Computed values

HSE06 hybrid DFT run on α-Al2O3 [R-3c], Mg on Al's site, charge 0, spin 1/2, about C1 symmetry, nucleus: O with 3 Al at 1.84 to 1.91 Å and 1 Mg at 2.10 Å, 2.68 Å from the atom with the most spin finished: ¹⁷O isotropic hyperfine coupling constant = -2.67 MHz, ¹⁷O anisotropic HFCC A_aniso (A∥ = A_iso + 2A_aniso) = -4.63 MHz, electric quadrupole interaction constant eQV_zz/h of O-17 = 3.31 MHz, η_EFG = 0.16, integrated spin magnetization in the atom's Voronoi volume = 0.024 electrons, net s-electron spin within the atom's projector augmented-wave sphere = 0.001 electrons
r2SCAN on HSE06 geometries run on α-quartz SiO2 [P3221], Ga on Si's site next to interstitial H, charge +1, spin 1/2, about C1 symmetry, nucleus: O with 2 Si at 1.59 to 1.64 Å, 2.53 Å from the atom with the most spin (remark: HSE06, which gave the structure, may spread the hole too far; in a test radical the isotropic part was over 25% off the all-electron value) finished: ¹⁷O isotropic hyperfine coupling constant = -15.6 MHz, ¹⁷O anisotropic HFCC A_aniso (A∥ = A_iso + 2A_aniso) = -17.1 MHz